{"compound": "BaCa3Rh", "space_group": "Pmma", "method": "r2SCAN meta-GGA", "magnetisation [T]": 0.037, "spin polarisation at Fermi level [%]": 13}